Calculated properties

* Pb5Ge6C (Pm): HSE12 electronic DOS in a window of about ±0.4 eV centered on the Fermi energy 0.321 states/eV per atom
* Zr3NbSb2As2 (P-6m2, No. 187): PBEsol electronic DOS in a window of about ±0.4 eV centered on the Fermi energy 0.418 states/eV per atom
* Mo4Ru6CoNi (Cm): PBEsol electronic DOS in a window of about ±0.4 eV centered on the Fermi energy 1.028 states/eV per atom
* Co-Pd-Pt-Ni compound Co4Pd5PtNi2 (P1, No. 1), P1-ordered, unlike-pair fraction 25%: WC electronic DOS in a window of about ±0.4 eV centered on the Fermi energy 1.207 states/eV per atom, electron spin polarization in an energy window around EF -65.61 %, max. atomic spin moment ms 1.936 μB
* chromium platinum selenide CrPt3Se8 (C2/m, No. 12): BEEF-vdW electronic DOS in a window of about ±0.4 eV centered on the Fermi energy 0.263 states/eV per atom, electron spin polarization in an energy window around EF 15.61 %, max. atomic spin moment ms 2.822 μB
* Nb2Mo2Cr6CoNi (P2/m, No. 10): r²SCAN+rVV10 electronic DOS in a window of about ±0.4 eV centered on the Fermi energy 1.127 states/eV per atom
* Mg-Ag-Pb compound Mg5Ag6Pb (Immm, No. 71): LDA electronic DOS in a window of about ±0.4 eV centered on the Fermi energy 0.279 states/eV per atom
* lanthanum copper oxide La2Cu2O5 (Pbam, No. 55), (100) plane strained biaxially by +1.6%, remaining dimensions unchanged: HSE06 electronic DOS in a window of about ±0.4 eV centered on the Fermi energy 0.174 states/eV per atom, total energy per atom referenced to zero strain 5.307 meV/atom, mean in-plane stress σ∥ (positive = tensile) 4.145 GPa
* H2VO3 (C2/c, No. 15), in the ferromagnetic phase: LDA electronic DOS in a window of about ±0.4 eV centered on the Fermi energy 0.223 states/eV per atom, electron spin polarization in an energy window around EF 96.81 %, max. atomic spin moment ms 0.995 μB
* C8H7Cl4N2O2 (P21/m, No. 11), P = 4.5 GPa: LDA electronic DOS in a window of about ±0.4 eV centered on the Fermi energy 0.031 states/eV per atom
* Sr2La2CuW2O12 (R-3m, No. 166): r2SCAN electronic DOS in a window of about ±0.4 eV centered on the Fermi energy 0.141 states/eV per atom, electron spin polarization in an energy window around EF -99.94 %, max. atomic spin moment ms 0.673 μB
* Hf5SSe4Te5 (P3m1, No. 156): r2SCAN electronic DOS in a window of about ±0.4 eV centered on the Fermi energy 0.225 states/eV per atom